Computed values

HSE06 gives SrPbZn2O2S2 in P3m1 (+1.2% uniaxial strain along [11-20]) a calculated Eg^dir of 3.365 eV and a median optical transition energy of 7.009 eV.
DSH gives carbon dioxide in P4₂/mnm a calculated Eg^dir of 12.56 eV.
GW (G0W0 from PBEsol) predicts that Sc₂VAsO₈ in Amm2 (under biaxial strain of +2.25% in the (001) plane, other dimensions fixed) has a calculated Eg^dir of 5.619 eV and a median optical transition energy of 9.947 eV.
B3PW91 predicts that Ga₅Sb₃Se₃ in Pmm2 has a calculated Eg^dir of 1.092 eV.
GW (G0W0 from HSE06) predicts that ordered In₀.₂₅Al₀.₇₅P in Amm2 has a calculated Eg^dir of 2.460 eV.
DD-r2SCANH predicts that Na₃Ba₃Sb₂Bi in P6̄2m (+1.2% shear, axes [112̄0] and [0001]) has a calculated Eg^dir of 1.496 eV.
HSE06 predicts that BeCd₄S₅ in I4̄ (under biaxial strain of +2.25% in the (001) plane) has a calculated Eg^dir of 2.477 eV, a harmonic average of the effective mass of holes over crystal directions of 0.438 m_0, a ΔE vs. the undeformed cell of 4.419 meV atom⁻¹ and an average in-plane stress (σxx + σyy)/2 (tensile > 0) of 1.461 GPa.
rSCAN predicts that Sr₂ScTaO₆ in P4/mmm (+1% [001] uniaxial strain) has a calculated Eg^dir of 1.895 eV.
TASK gives NaBaZnBi in F4̄3m (in the unit cell of NaBaHgBi) a calculated Eg^dir of 1.358 eV.
HSE06 gives ordered Sn₀.₁Ge₀.₃Si₀.₆ in I4̄m2 a calculated Eg^dir of 0.883 eV.
AM05 predicts that In₂SnS₅ in P1 has a calculated Eg^dir of 1.546 eV.
r2SCANh gives Ti4IrRh3As4 in P-43m (on the lattice of Hf4IrRh3As4) a calculated Eg^dir of 1.613 eV.
HSE06 predicts that wurtzite-stannite MgCu₂SiSe₄ has a calculated Eg^dir of 2.132 eV.
HSEsol predicts that BaZnAsF in P4/nmm has a calculated Eg^dir of 0.977 eV.
HSEsol gives AlCl3 in R-3 (on the lattice of CoCl3) a calculated Eg^dir of 6.699 eV.
revTPSS predicts that Mg2ZnAs2 in Ibam (-3% uniaxial strain along [001]) (remark: doubtful: the gap is so narrow that the bands may be crossed or inverted) has a calculated Eg^dir of 0.375 eV.